compound	system	theory	remark	quadrupole coupling C_Q of ¹⁷O [MHz]	field-gradient asymmetry η
Ga$_{2}$O$_{3}$ (amorphous)	O atom (bonded to 3 Ga; 3.69 Å from the defect) at interstitial H (charge +1; as a hydroxyl; nearest metals Ga at 2.4 Å, Ga at 2.4 Å, Ga at 2.7 Å, Ga at 2.7 Å and Ga at 2.7 Å)	r2SCAN	such values missed their lab check; a learned potential made the glass	5.84	0.60